Calculated properties

## HfI₂ (space group P6₃/mmc, No. 194)
hybrid DFT (HSE06) results
calculated band gap: 0.8 eV

## In₂Te₄S (space group P1̄, No. 2), temperature: 300
Boltzmann equation in r2SCAN+rVV10 results
mean lattice thermal conductivity at 300 K by the Boltzmann equation in r2SCAN: 1.46 W/(m K)
lattice thermal conductivity in its worst direction at 300 K by the Boltzmann equation in r2SCAN: 0.53 W/(m K)
ratio of the best direction's lattice thermal conductivity to the worst's at 300 K by the Boltzmann equation in r2SCAN: 5.58
mean width of the phonons, as a share of their frequency, at 300 K by the Boltzmann equation in r2SCAN: 2.90 %
share of the lattice thermal conductivity that is tunnelling between modes at 300 K by the Boltzmann equation in r2SCAN: 7.00 %

## Ba2YFeO6 (space group Fm-3m)
r2SCAN+U results
volume: 14 Å³/atom

## Li₆TaTe₄I₃ (space group R3, No. 146)
DFT (r2SCAN) results
volume: 33 Å³/atom

## ZnSc3N2 (space group P63/mmc)
DFT (r2SCAN) results
calculated band gap: 0.0 eV

## CoNiSi4 (space group P4/mmm), (101) surface, no spin
DFT (PBEsol) results
work function: 4.9 eV

## HfGaSb(113) surface (space group Fdd2, No. 43)
r2SCAN+rVV10 results
surface energy: 1.4 J/m2

## LiBa3Nb2O5(BO3)2F (space group Imm2)
DFT (r2SCAN) results
energy of formation: -3.1 eV/atom

## Ag2ScInS4 (space group Imma), (010) surface
DFT (r2SCAN) results
surface energy: 0.5 J/m2

## K3NaBaW3O12 (space group Ia-3), temperature: 300
Boltzmann equation in r2SCAN results
mean width of the phonons, as a share of their frequency, at 300 K by the Boltzmann equation in r2SCAN: 14.00 %

## HfNb₆Mo₅ (space group P3̄m1, No. 164)
DFT (r2SCAN) results
volume: 17 Å³/atom

## LiMoOBr₂F₃(001) surface (space group P1̄, No. 2)
r2SCAN+rVV10 results
ionization energy: 7.7 eV

## MgBeSe2 (space group I-42d)
hybrid DFT (HSE06) results
volume: 21 Å³/atom

## Sr₂C₁₂HF (space group P3m1, No. 156)
DFT (r2SCAN) results
volume: 11 Å³/atom

## Cu₂NiTiO₄ (space group C2/m, No. 12)
HSE06, on the structure from r2SCAN+U results
electronic permittivity: 5.86

## TaWPS (space group Pmm2, No. 25)
DFT (r2SCAN) results
bulk modulus: 222 GPa